CCSD(T)//ωB97X-D3(BJ) run on gaseous PbOCl2, name: dichlorooxolead (remark: not checked against measurements) finished: vertical ionization energy = 10.45 eV, adiabatic ionization potential = 10.07 eV, vertical electron affinity = 2.43 eV, EA (adiabatic) = 3.84 eV
rev-vdW-DF2 run on *AlCl3 → *AlCl2 + *Cl over Ru(0001) (remark: this method missed its lab check; it probably has a faster way to split; no saddle, as the path falls straight to the products; the top lies below the separated reactants or products) finished: E_max(proposed path) − E(adsorbed reactant) = -0.09 eV, apparent barrier along the proposed path, referenced to the gas-phase reactant = -2.42 eV
r2SCAN run on polar orthorhombic (Pca21) ZrO2, (001) film at -1% biaxial strain, uniform polarization reversal with the polar and spacer layers swapping roles (remark: not checked against measurements) finished: polarization switching barrier = 43.9 meV per formula unit, spontaneous polarization Ps (half the switched charge along c) = 55.5 μC/cm²
ωB97X-D3(BJ) run on gaseous MoOF3, name: trifluorooxomolybdenum finished: net atomic charge of molybdenum in the Hirshfeld scheme = 1.05 e, net atomic charge of oxygen in the Hirshfeld scheme = -0.30 e, least positive fluorine partial atomic charge (Hirshfeld) = -0.25 e, maximum F partial atomic charge (Hirshfeld) = -0.24 e, integrated spin density on the Mo atom (Hirshfeld partitioning) = 0.81, integrated spin density on the O atom (Hirshfeld partitioning) = -0.01
transition-state theory on rev-vdW-DF2//r²SCAN+rVV10 run on bare Cu(111) surface, reaction RuO4 → RuO3* + O* at a full inhibitor layer of methanethiol (bound by MeSH → CH3S* + ½ H2; 6.1 per nm²), 1.48 nm² cell, gas at 10 Pa (remark: not checked against measurements; with estimated vibrations) finished: base-10 logarithm of the reverse rate coefficient in s⁻¹ at 250 °C = 5.8, log10 of the fraction of impinging molecules that react at 250 °C = -5.4
r²SCAN+rVV10 run on zinc-blende GaN co-doped with 4.17% Zn on the cation sublattice and 4.17% O on the anion sublattice, stress-free, one quasi-random Ga46Zn2N46O2 cell finished: cell volume per cation = 22.67 Å3
transition-state theory on HSE06-D3(BJ)//r²SCAN+rVV10 run on a-HfO2 with a surface OH coverage of 6.7 per nm², reaction HfCl4 → HfCl3* + Cl* at a full inhibitor layer of bis(dimethylamino)dimethylsilane (bound by SiMe2(NMe2)2 + H* → SiC4H12N* + C2H7N; 1.7 per nm²), less one molecule per cell,, 1.19 nm² cell, gas at 10 Pa (remark: not checked against measurements; one patch of a glass that a learned potential made; the product can fall back, so it assumes a further step that takes 1 s; with estimated vibrations) finished: log₁₀ of the net reaction rate per surface site (s⁻¹) at 150 °C, side reactions ignored = -0.8, log₁₀ of the net reaction rate per surface site (s⁻¹) at 250 °C, side reactions ignored = -0.5, log₁₀ of the net reaction rate per surface site (s⁻¹) at 350 °C, side reactions ignored = -0.2
ωB97M-V/C-PCM//B3LYP-D4 run on the aqueous cleavage of the Si-O bond of SiF3-OSiH3 (a cluster model of SiO2) by HF with HCl, 3 further explicit waters, etchant at 1 mol/L, its parts already together, associative path (remark: this method missed its lab check; in ωB97M-V/SMD it lies below a neighboring minimum, so is no barrier from that side) finished: TS2 free energy referenced to the free reactants (H-transfer step, T = 25 °C) = 40.7 kJ mol⁻¹, G(TS3, Si-O forming) − G(separated reactants) at 25 °C = 37.0 kJ mol⁻¹